Calculated properties

[AM05] Ru5Ir3AgCu (P3m1): density of states within about 0.4 eV of the Fermi energy = 1.019 states/eV per atom, near-EF spin polarization = 0.21 %, highest spin magnetic moment among all atomic sites = 0.416 μB